crystal, case, theory, remark, "Fermi-contact term A_iso for Si-29, atom of highest spin density, q = -1 [MHz]"
a C vacancy near the interface of SiO2 on the polar faces of 4H-SiC, "5.8 Å into the 4H-SiC from interface 2, the C face, (000-1), of 4H-SiC against SiO2, at a site bonded to 4 Si", HSE06, one site in one model; this method missed its lab check, -329.6